When nitrogen on the oxygen site (N_O) in InGa7O12 in P-1, triclinic (2i site, fractional coordinates 0.46, 0.19, 0.97, growth regime where this defect forms most readily) is calculated with r2SCAN with HSE06 band edges, the energy of formation for net charge +1 with the electron chemical potential at the VBM is 1.88 eV, the energy of formation for net charge 0 with the electron chemical potential at the VBM is 2.98 eV and the energy of formation for net charge -1 with the electron chemical potential at the VBM is 4.74 eV.
When antisite oxygen on the fluorine sublattice (O_F) in ZnWO3F2 in Cmcm, orthorhombic (at the allowed chemical potentials that minimize its formation energy) is calculated with r2SCAN with HSE06 band edges, the energy of formation for net charge +1 with the electron chemical potential at the VBM is 0.91 eV, the energy of formation for net charge 0 with the electron chemical potential at the VBM is 1.87 eV and the energy of formation for net charge -1 with the electron chemical potential at the VBM is 3.77 eV.
When a cobalt vacancy (V_Co) in La3CoWO6S3 in P6_3/m, hexagonal (at the allowed chemical potentials that minimize its formation energy) is calculated with r2SCAN with HSE06 band edges, the energy of formation for net charge +1 with the electron chemical potential at the VBM is 0.28 eV, the energy of formation for net charge -1 with the electron chemical potential at the VBM is 1.68 eV and the energy of formation for net charge -3 with the electron chemical potential at the VBM is 3.53 eV.
When an indium vacancy (V_In) in In2GeSe in I-42d, tetragonal (at the allowed chemical potentials that minimize its formation energy) is calculated with r2SCAN+rVV10 with HSE06 band edges (remark: further charges may be stable), the energy of formation for net charge +1 with the electron chemical potential at the VBM is 1.95 eV, the energy of formation for net charge -1 with the electron chemical potential at the VBM is 2.68 eV, the energy of formation for net charge -2 with the electron chemical potential at the VBM is 3.54 eV and the energy of formation for net charge -3 with the electron chemical potential at the VBM is 4.51 eV.